{"compound": "BaMn2F6", "space_group": "No. 162", "method": "r2SCAN+U and HSE06", "wavenumber of the most intense infrared band [cm-1]": 309, "integrated intensity of the strongest infrared absorption band [km/mol]": 1080, "total infrared intensity [km/mol]": 2077, "frequency of the highest polar LO mode [cm-1]": 451}
{"compound": "Sr4CrTaO8", "space_group": "No. 65", "method": "r2SCAN+U and HSE06", "wavenumber of the most intense infrared band [cm-1]": 387, "integrated intensity of the strongest infrared absorption band [km/mol]": 2656, "total infrared intensity [km/mol]": 13101, "frequency of the highest polar LO mode [cm-1]": 769}
{"compound": "MgScAlO4", "space_group": "R3m", "method": "r2SCAN meta-GGA", "wavenumber of the most intense infrared band [cm-1]": 329, "integrated intensity of the strongest infrared absorption band [km/mol]": 2030, "total infrared intensity [km/mol]": 5623, "frequency of the highest polar LO mode [cm-1]": 811}
{"compound": "Pb2O3", "space_group": "No. 63", "method": "r2SCAN+rVV10 and r2SCAN", "wavenumber of the most intense infrared band [cm-1]": 248, "integrated intensity of the strongest infrared absorption band [km/mol]": 1096, "total infrared intensity [km/mol]": 4298, "frequency of the highest polar LO mode [cm-1]": 560}
{"compound": "KGdGeS4", "space_group": "No. 4", "method": "r2SCAN+rVV10 and HSE06", "wavenumber of the most intense infrared band [cm-1]": 234, "integrated intensity of the strongest infrared absorption band [km/mol]": 272, "total infrared intensity [km/mol]": 1863, "frequency of the highest polar LO mode [cm-1]": 447}
{"compound": "Y2Bi2O7", "space_group": "Cm", "method": "r2SCAN meta-GGA", "wavenumber of the most intense infrared band [cm-1]": 412, "integrated intensity of the strongest infrared absorption band [km/mol]": 1074, "total infrared intensity [km/mol]": 9194, "frequency of the highest polar LO mode [cm-1]": 645}
{"compound": "WMoSeS3", "space_group": "No. 156", "method": "r2SCAN+rVV10 and r2SCAN", "wavenumber of the most intense infrared band [cm-1]": 295, "integrated intensity of the strongest infrared absorption band [km/mol]": 48.5, "total infrared intensity [km/mol]": 82.9, "frequency of the highest polar LO mode [cm-1]": 468}
{"compound": "LiMnF4·H2O", "space_group": "No. 62", "method": "r2SCAN+U and HSE06", "wavenumber of the most intense infrared band [cm-1]": 3721, "integrated intensity of the strongest infrared absorption band [km/mol]": 943, "total infrared intensity [km/mol]": 3965, "frequency of the highest polar LO mode [cm-1]": 3752}
{"compound": "GdO2", "space_group": "No. 12", "method": "r2SCAN and HSE06", "wavenumber of the most intense infrared band [cm-1]": 263, "integrated intensity of the strongest infrared absorption band [km/mol]": 512, "total infrared intensity [km/mol]": 1810, "frequency of the highest polar LO mode [cm-1]": 573}
{"compound": "spinel CoFe2O4", "space_group": "Fd-3m", "method": "r2SCAN+U and HSE06", "wavenumber of the most intense infrared band [cm-1]": 319, "integrated intensity of the strongest infrared absorption band [km/mol]": 3778, "total infrared intensity [km/mol]": 5679, "frequency of the highest polar LO mode [cm-1]": 642}
{"compound": "Rb3V2Br9", "space_group": "No. 194", "method": "r2SCAN+U+rVV10 and HSE06", "wavenumber of the most intense infrared band [cm-1]": 276, "integrated intensity of the strongest infrared absorption band [km/mol]": 839, "total infrared intensity [km/mol]": 1583, "frequency of the highest polar LO mode [cm-1]": 301}
{"compound": "SrGeO3", "space_group": "No. 15", "method": "r2SCAN meta-GGA", "wavenumber of the most intense infrared band [cm-1]": 781, "integrated intensity of the strongest infrared absorption band [km/mol]": 475, "total infrared intensity [km/mol]": 2805, "frequency of the highest polar LO mode [cm-1]": 888}
{"compound": "La3WO6Cl3", "space_group": "No. 176", "method": "r2SCAN meta-GGA", "wavenumber of the most intense infrared band [cm-1]": 322, "integrated intensity of the strongest infrared absorption band [km/mol]": 2602, "total infrared intensity [km/mol]": 9984, "frequency of the highest polar LO mode [cm-1]": 657}
{"compound": "Rb2HgSnTe4", "space_group": "No. 121", "method": "r2SCAN+rVV10 and r2SCAN", "wavenumber of the most intense infrared band [cm-1]": 112, "integrated intensity of the strongest infrared absorption band [km/mol]": 282, "total infrared intensity [km/mol]": 803, "frequency of the highest polar LO mode [cm-1]": 196}
{"compound": "CrSnAsO6", "space_group": "No. 102", "method": "r2SCAN+U and HSE06", "wavenumber of the most intense infrared band [cm-1]": 496, "integrated intensity of the strongest infrared absorption band [km/mol]": 2510, "total infrared intensity [km/mol]": 7626, "frequency of the highest polar LO mode [cm-1]": 800}
{"compound": "pyrochlore Er2Ti2O7", "method": "r2SCAN meta-GGA", "wavenumber of the most intense infrared band [cm-1]": 372, "integrated intensity of the strongest infrared absorption band [km/mol]": 5160, "total infrared intensity [km/mol]": 18803, "frequency of the highest polar LO mode [cm-1]": 731}
{"compound": "ScSbSe3", "space_group": "No. 160", "method": "r2SCAN+rVV10 and r2SCAN", "wavenumber of the most intense infrared band [cm-1]": 208, "integrated intensity of the strongest infrared absorption band [km/mol]": 1060, "total infrared intensity [km/mol]": 2709, "frequency of the highest polar LO mode [cm-1]": 286}
{"compound": "Ba(AsF6)2", "space_group": "No. 1", "method": "r2SCAN+rVV10 and r2SCAN", "wavenumber of the most intense infrared band [cm-1]": 673, "integrated intensity of the strongest infrared absorption band [km/mol]": 325, "total infrared intensity [km/mol]": 2837, "frequency of the highest polar LO mode [cm-1]": 784}
{"compound": "MgInGaF6", "space_group": "No. 149", "method": "r2SCAN meta-GGA", "wavenumber of the most intense infrared band [cm-1]": 423, "integrated intensity of the strongest infrared absorption band [km/mol]": 1009, "total infrared intensity [km/mol]": 2348, "frequency of the highest polar LO mode [cm-1]": 559}
{"compound": "Ca6FeN5", "space_group": "P63/mcm", "method": "r2SCAN and HSE06", "wavenumber of the most intense infrared band [cm-1]": 690, "integrated intensity of the strongest infrared absorption band [km/mol]": 2814, "total infrared intensity [km/mol]": 10349, "frequency of the highest polar LO mode [cm-1]": 748}
{"compound": "InZrF5", "space_group": "No. 14", "method": "r2SCAN meta-GGA", "wavenumber of the most intense infrared band [cm-1]": 432, "integrated intensity of the strongest infrared absorption band [km/mol]": 807, "total infrared intensity [km/mol]": 2960, "frequency of the highest polar LO mode [cm-1]": 585}
{"compound": "MgZn2MnS4", "space_group": "No. 121", "method": "r2SCAN and HSE06", "wavenumber of the most intense infrared band [cm-1]": 271, "integrated intensity of the strongest infrared absorption band [km/mol]": 996, "total infrared intensity [km/mol]": 2395, "frequency of the highest polar LO mode [cm-1]": 393}
{"compound": "CsVF4", "space_group": "No. 13", "method": "r2SCAN+U and HSE06", "wavenumber of the most intense infrared band [cm-1]": 548, "integrated intensity of the strongest infrared absorption band [km/mol]": 626, "total infrared intensity [km/mol]": 1942, "frequency of the highest polar LO mode [cm-1]": 662}
{"compound": "ZnMoTeO6", "space_group": "No. 18", "method": "r2SCAN+rVV10 and r2SCAN", "wavenumber of the most intense infrared band [cm-1]": 660, "integrated intensity of the strongest infrared absorption band [km/mol]": 1588, "total infrared intensity [km/mol]": 8645, "frequency of the highest polar LO mode [cm-1]": 982}
{"compound": "Cu4ZnFeGe2S8", "space_group": "No. 38", "method": "r2SCAN and HSE06", "wavenumber of the most intense infrared band [cm-1]": 355, "integrated intensity of the strongest infrared absorption band [km/mol]": 387, "total infrared intensity [km/mol]": 2929, "frequency of the highest polar LO mode [cm-1]": 383}
{"compound": "RbPrTe4", "space_group": "No. 125", "method": "r2SCAN+rVV10 and r2SCAN", "wavenumber of the most intense infrared band [cm-1]": 131, "integrated intensity of the strongest infrared absorption band [km/mol]": 368, "total infrared intensity [km/mol]": 486, "frequency of the highest polar LO mode [cm-1]": 172}
{"compound": "Ca3ZnAl4O10", "space_group": "No. 29", "method": "r2SCAN meta-GGA", "wavenumber of the most intense infrared band [cm-1]": 782, "integrated intensity of the strongest infrared absorption band [km/mol]": 871, "total infrared intensity [km/mol]": 11038, "frequency of the highest polar LO mode [cm-1]": 938}
{"compound": "double perovskite NaGdMgWO6", "method": "r2SCAN and HSE06", "wavenumber of the most intense infrared band [cm-1]": 347, "integrated intensity of the strongest infrared absorption band [km/mol]": 893, "total infrared intensity [km/mol]": 8900, "frequency of the highest polar LO mode [cm-1]": 900}
{"compound": "KV3O8", "space_group": "No. 11", "method": "r2SCAN meta-GGA", "wavenumber of the most intense infrared band [cm-1]": 497, "integrated intensity of the strongest infrared absorption band [km/mol]": 2361, "total infrared intensity [km/mol]": 12574, "frequency of the highest polar LO mode [cm-1]": 1074}
{"compound": "Ca2SnTe3", "space_group": "No. 71", "method": "r2SCAN+rVV10 and r2SCAN", "wavenumber of the most intense infrared band [cm-1]": 50, "integrated intensity of the strongest infrared absorption band [km/mol]": 626, "total infrared intensity [km/mol]": 2256, "frequency of the highest polar LO mode [cm-1]": 208}
{"compound": "ilmenite-type NaMnCl3", "method": "r2SCAN+U and HSE06", "wavenumber of the most intense infrared band [cm-1]": 196, "integrated intensity of the strongest infrared absorption band [km/mol]": 339, "total infrared intensity [km/mol]": 794, "frequency of the highest polar LO mode [cm-1]": 279}
{"compound": "CaCuScSeS2", "space_group": "No. 63", "method": "r2SCAN meta-GGA", "wavenumber of the most intense infrared band [cm-1]": 205, "integrated intensity of the strongest infrared absorption band [km/mol]": 1189, "total infrared intensity [km/mol]": 2987, "frequency of the highest polar LO mode [cm-1]": 346}